Calculated properties

Calculations on As3P [Pmm2] with r2SCAN yield a states at the Fermi level of 0.063 per eV per atom.

With r2SCAN, we obtain for monoclinic SnAu6Y [C2/m] an electrons per atom (filled shells, Sn 5p) of 2.9 and a band centre from the Fermi level (filled shells, Sn 5p) of -4.16 eV.

With r2SCAN, we obtain for orthorhombic AlMo12Ge3 [Pmmm] an electrons per atom (filled shells, Ge 4p) of 2.8 and a band centre from the Fermi level (filled shells, Ge 4p) of -4.44 eV.

Calculations on triclinic Fe3Ba2HP6O22 [P-1] with r²SCAN+U yield a magnetic moment of 0.0 μB per atom.

With HSE06, we obtain for triclinic Sn2AlKF8 [P-1] a calculated least direct gap of 5.20 eV, a calculated band gap with spin-orbit coupling of 4.98 eV and a calculated least direct gap with spin-orbit coupling of 5.18 eV.

With r2SCAN, we obtain for hexagonal ZnPdLa [P6_3/mmc] a states at the Fermi level of 0.61 per eV per atom.

With r²SCAN shifted to the HSE06 gap, we obtain for monticellite (CaMgSiO4) [Pnma] an onset of direct absorption at 1 per μm of 6.97 eV, a calculated onset above band gap of 0.44 eV, an onset of direct absorption at 10 per μm of 7.76 eV, a direct absorption at 589 nm of 0.00 per μm and an efficiency of an ideal solar cell 0.5 μm thick by direct absorption of 0.0 %.

With r2SCAN, we obtain for tetragonal Pt4MgCa2Sb3 [P-4m2] an interband ε2 (3 eV) of 10 and an interband ε2 (5 eV) of 6.3.

Calculations on orthorhombic CuTlTeSe3 [Cmcm] with r²SCAN+rVV10 yield a permittivity at 633 nm (ε1) of 8.0 and a permittivity at 633 nm (ε2) of 23.

Calculations on monoclinic In5Ru2Y4 [P2/m] with r2SCAN yield a formation energy of -0.5 eV per atom.

Calculations on triclinic C2H9ClFeN3O3S [P-1] with r²SCAN+rVV10 yield an electron effective mass of 28.00 electron masses.

With r²SCAN+rVV10, we obtain for monoclinic Tl2TeI8 [C2/m] an energy above hull of 84 meV/atom, a cohesive energy of 1.98 eV/atom, a density of 5.43 g/cm³ and a formation energy with spin-orbit coupling of -0.236 eV/atom.

With r2SCAN, we obtain for monoclinic HfNpNa2N4 [P2/m] an elastic constant (C44) of 34.2 GPa, an elastic constant (C55) of 37.8 GPa, an elastic constant (C66) of 80.3 GPa, an elastic constant (C15) of 2.5 GPa, an elastic constant (C25) of -8.5 GPa and an elastic constant (C35) of -3.2 GPa.

Calculations on orthorhombic Np2FeKS4 [Cmcm] with r2SCAN yield a formation energy of -1.7 eV per atom.

Calculations on orthorhombic GaIn2Rh2 [Immm] with r2SCAN yield an elastic constant (C44) of 42.3 GPa, an elastic constant (C55) of 51.8 GPa and an elastic constant (C66) of 81.1 GPa.

With r2SCAN, we obtain for monoclinic CdSrNa2F6 [P2_1/c] an electrons per atom (filled shells, Cd 4d) of 10, a band centre from the valence band top (filled shells, Cd 4d) of -4.50 eV, an electrons per atom (filled shells, F 2p) of 5.8 and a band centre from the valence band top (filled shells, F 2p) of -1.30 eV.

With r2SCAN, we obtain for hexagonal Ru2ZrBa3O9 [P6_3/mmc] a log moment slope with log volume of 0.18 and a hydrostatic bulk modulus of 143 GPa.

With r2SCAN, we obtain for tetragonal GaFe2CrC [P4/mmm] a magnetic moment of 0.1 μB per atom.

Calculations on SrScCu2 [P4/mmm] with r2SCAN yield a field gradient Vzz (Sr) of -8.11 ×10²¹ V/m², a field gradient's asymmetry (Sr) of 0.00, a quadrupole coupling size (Sr) of 59.8 MHz, a highest NQR line (Sr) of 9.97 MHz, a field gradient Vzz (Sc) of 3.14 ×10²¹ V/m² and a field gradient's asymmetry (Sc) of 0.00.

Calculations on orthorhombic GaMg6Ge2 [Immm] with r2SCAN yield a states at the Fermi level per eV per atom of its element (Ga 4s) of 0.015, a states at the Fermi level per eV per atom of its element (Ga 4p) of 1.01, a states at the Fermi level per eV per atom of its element (Ge 4s) of 0.008 and a states at the Fermi level per eV per atom of its element (Ge 4p) of 0.51.

Calculations on orthorhombic C11H12Au2Cl8N2 [Ima2] with r²SCAN+rVV10 yield a nearest neighbours (H–C) of 1.08 Å, a nearest neighbours (N–C) of 1.35 Å and a nearest neighbours (Au–Cl) of 2.29 Å.

With r2SCAN, we obtain for Sc4RuPt3 [P4/mmm] a permittivity at 633 nm (ε1) of -6.9 and a permittivity at 633 nm (ε2) of 9.2.

With r²SCAN+rVV10, we obtain for triclinic C9H8N12O8 [P-1] an electrons per atom (filled shells, N 2p) of 3.0 and a band centre from the valence band top (filled shells, N 2p) of -5.33 eV.

With r²SCAN+rVV10, we obtain for the 119Sn Mössbauer spectrum of Cs2Li2SnI6 [C2/m] an isomer shift against CaSnO3 or SnO2 (Sn) of 4.07 mm/s, a quadrupole splitting (Sn) of -0.29 mm/s, a field gradient Vzz (Sn) of 3.42 ×10²¹ V/m² and a field gradient's asymmetry (Sn) of 0.35.